Computed values

Formula & System & Functional & Remark & Barrier height measured from the adsorbed state [eV] & E$_{TS}$ − E(separated reactants) [eV] \\
\hline
methylated amorphous SiO$_{2}$ with 2.8 Si-CH$_{3}$/nm² and 1.4 OH/nm² (model of SiOCH) & reaction OH* + benzotriazole → C6H4N3* + H2O, 1.45 nm² supercell & optB88-vdW//r²SCAN+rVV10 & r2SCAN+rVV10 missed its lab check on barriers; one patch of a glass that a learned potential made; the slab may have a lower form & 1.46 & 0.41 \\